Computed values

Crystal  Symmetry  System  Method  Remark  Result
In2TeSe  Cm, monoclinic  two-dimensional (2D) nanosheet, thickness 1 layer  HSE06+D3  -  energy of cleavage 0.22 J m⁻²
Y5Ge3  Fmmm, orthorhombic  -  HSE06  -  mean density of states in a window of roughly ±0.4 eV centred on EF 0.707 states/eV per atom
Bi6O3GeS5  Cmme, orthorhombic  dopant pair: middle  r2SCAN  doubtful: it includes the strain energy of another functional's geometry  defect–defect interaction energy (negative if attractive) 0.166 eV
CaSb7Te6  Pm  close pair  r2SCAN+rVV10  doubtful: it includes the strain energy of another functional's geometry  defect–defect interaction energy (negative if attractive) 0.251 eV
L12 ZrPt3  -  -  HSE12  -  mean density of states in a window of roughly ±0.2 eV centred on EF 0.067 states/eV per atom
Zr2CrN3  Immm, orthorhombic  (010) facet, 4.5-Å-thick slab  HISS  -  mean density of states in a window of roughly ±0.2 eV centred on EF 0.195 states/eV per atom; spin polarization around the Fermi energy -29.91 %; largest local spin magnetic moment μ_spin 3.104 μ_B
Nb2Co7  C2/m, monoclinic  (001) facet, 17.5-Å-thick slab  PBEsol  -  net spin moment 0.71 μB per atom
Zr2Ti4NbN7  R-3m, rhombohedral  substitutional oxygen impurity at the nitrogen site (site 2 of 4), O doping level: 4.76%  r2SCAN+D3(BJ)-ATM  -  mean density of states in a window of roughly ±0.4 eV centred on EF 0.387 states/eV per atom
In3GaSe2S2  P3m1  Al substituting for In (site 4 of 6), 1 in 18  HSE06+D3(BJ)  -  calculated maximum gap around the Fermi energy 1.422 eV; calculated E_gap (HOMO-LUMO) 1.422 eV
MnNi5P  P4/mmm, tetragonal  neutral phosphorus vacancy defect, 28-atom supercell  r2SCAN  -  mean density of states in a window of roughly ±0.4 eV centred on EF 0.740 states/eV per atom; spin polarization around the Fermi energy -26.69 %; total magnetic moment per cell 21.61 μ_B; largest local spin magnetic moment μ_spin 3.767 μ_B
Ca2Pd6Sb3  P-62m, hexagonal  (10-10) facet, 13.2-Å-thick slab  r2SCAN  -  mean density of states in a window of roughly ±0.2 eV centred on EF 0.399 states/eV per atom
CoCuSn4  -  (11-20) film, about 9 Å thick ({110} on the underlying cubic axes), with Al for the outermost Sn  PBEsol  doubtful  mean density of states in a window of roughly ±0.2 eV centred on EF 0.539 states/eV per atom
Hf2VZn  P4/mmm, tetragonal  neutral zinc-on-hafnium antisite defect, 32-atom supercell  r2SCAN  -  mean density of states in a window of roughly ±0.4 eV centred on EF 0.717 states/eV per atom; spin polarization around the Fermi energy -24.71 %; total magnetic moment per cell 17.63 μ_B; largest local spin magnetic moment μ_spin 2.075 μ_B
Ba2SiTeS3  Cc  -  r2SCAN  -  density ρ 4.089 g/cm^3; average nearest-neighbor distance ⟨dNN⟩ 2.448 Å; a-axis lattice constant 7.563 Å; b-axis length 10.74 Å; cell length c 10.53 Å; β (conventional cell) 91.09 °
ZnMnAsO  P4mm, tetragonal  neutral arsenic interstitial, 32-atom supercell  EV93  doubtful  mean density of states in a window of roughly ±0.4 eV centred on EF 0.297 states/eV per atom
CoNi2Se4  C2/m, monoclinic  (010) facet, 9.0-Å-thick slab  PBEsol  -  mean density of states in a window of roughly ±0.2 eV centred on EF 0.610 states/eV per atom
BaAg2Ga3  P6/mmm  -  HSE12s  -  calculated E_gap 0.00 eV
Hf2TiTaN  P4/mmm, tetragonal  neutral titanium-on-tantalum antisite defect, 30-atom supercell  r2SCAN  -  avg. 1NN radial relaxation around the defect (+ outward, − inward) 0.005 Å; largest displacement of a host atom 0.011 Å
Ta5W4Pt  P4/mmm, tetragonal  (110) facet, 9.1-Å-thick slab  SG4  doubtful: it includes the strain energy of another functional's geometry  specific surface energy 2.99 J m⁻²
1T-NbS2  -  substitutional selenium impurity at the sulfur site, sublattice concentration 1/18  SevenNet-l3i5 (machine-learned potential)  doubtful: it includes the strain energy of another functional's geometry  energy of substitution 0.25 eV
AgInTe2  Pna2_1, orthorhombic  (010) facet, 9.1-Å-thick slab  N12-SX  doubtful: it includes the strain energy of another functional's geometry  specific surface energy 0.20 J m⁻²
Hf4TiN5  I4/m, tetragonal  (100) facet, 10.6-Å-thick slab  MS1  -  mean density of states in a window of roughly ±0.2 eV centred on EF 0.378 states/eV per atom
HfNbIn  I4mm  (110) surface, 17.5 Å film  PBEsol  -  vacuum work function 4.50 eV
V2PtSi2  P4/mbm, tetragonal  (100) facet, 12.4-Å-thick slab  PBEsol  -  vacuum work function 4.16 eV
InAl4P5  I-4, tetragonal  (100) facet, 17.5-Å-thick slab  HSE06  -  calculated E_gap 1.37 eV
η-AuSn4  Ccce, orthorhombic  -  BLYP  -  mean density of states in a window of roughly ±0.2 eV centred on EF 0.447 states/eV per atom
La2Au3AgAl4  P-4m2, tetragonal  neutral gold vacancy defect (5-fold site), 30-atom supercell  HSE06  -  mean density of states in a window of roughly ±0.4 eV centred on EF 0.466 states/eV per atom
VIrGa  -  (10-10) slab, thickness ≈ 12 Å, indices referred to the ordered cell, In substituted for the outermost Ga  HSE06  -  mean density of states in a window of roughly ±0.2 eV centred on EF 0.490 states/eV per atom
Ba3NiS4  R-3c, rhombohedral  -  HSE06  -  largest local spin magnetic moment μ_spin 1.313 μ_B
Ni3CuAl2  Cmmm, orthorhombic  (100) facet, 3.5-Å-thick slab  LDA  doubtful: it includes the strain energy of another functional's geometry  specific surface energy 2.62 J m⁻²
Hg4SSe3  P3m1, trigonal  substitutional antimony impurity at the sulfur site, sublattice concentration 1/4  LDA  doubtful: it includes the strain energy of another functional's geometry  energy of substitution 1.60 eV
MoRu6Al5  Immm, orthorhombic  substitutional iridium impurity at the ruthenium site (next to 7 Al and 1 Mo), sublattice concentration 1/12  HSE06  -  mean density of states in a window of roughly ±0.4 eV centred on EF 0.241 states/eV per atom